Calculated properties

## RuAsSe (space group No. 14)
HSE06 results
calculated minimum direct band gap: 1.60 eV

## BiAuBr<sub>6</sub> (space group No. 15)
r2SCAN+D4 results
calculated minimum direct band gap: 1.39 eV

## LiMnSb (space group No. 129)
HSE06 results
calculated minimum direct band gap: 1.54 eV

## NaCaInSb<sub>2</sub> (space group No. 36)
HSE06 results
calculated minimum direct band gap: 0.51 eV
density: 4.80 g/cm3

## KZnBN<sub>2</sub> (space group No. 123)
HSE06 results
calculated minimum direct band gap: 3.06 eV
density: 2.17 g/cm3

## NaO<sub>2</sub>H (space group No. 8)
HSE06 results
calculated minimum direct band gap: 5.10 eV
density: 2.34 g/cm3
formation energy ΔE<sub>cp</sub> relative to the most competing phases: 179 meV/atom

## KCd<sub>4</sub>As<sub>3</sub> (space group No. 123)
HSE06 results
calculated minimum direct band gap: 0.51 eV

## PbSb2O6-type SrSb2O6 (space group P-31m)
HSE06 results
calculated minimum direct band gap: 5.11 eV

## ZrPtSn (space group No. 216)
HSE06 results
calculated minimum direct band gap: 0.79 eV

## Li<sub>7</sub>BiO<sub>6</sub> (space group No. 146)
r2SCAN results
calculated minimum direct band gap: 2.85 eV

## LiRaF<sub>3</sub> (space group No. 221)
r2SCAN results
calculated minimum direct band gap: 7.85 eV

## Rb<sub>2</sub>PtAs<sub>2</sub> (space group No. 63)
HSE06 results
calculated minimum direct band gap: 1.21 eV

## In<sub>2</sub>PO<sub>2</sub>N (space group No. 36)
HSE06 results
calculated minimum direct band gap: 1.26 eV

## ZrI<sub>2</sub> (space group No. 160)
HSE06 results
calculated minimum direct band gap: 1.65 eV
experimental value: ZrI2 (α (β-MoTe2 type), P21/m): band gap 0.1 eV (approximate, electrical)

## LiSrSb (space group No. 62)
HSE06 results
calculated minimum direct band gap: 1.19 eV
density: 4.38 g/cm3
formation energy ΔE<sub>cp</sub> relative to the most competing phases: -80 meV/atom

## TlIF<sub>6</sub> (space group No. 148)
HSE06 results
calculated minimum direct band gap: 4.86 eV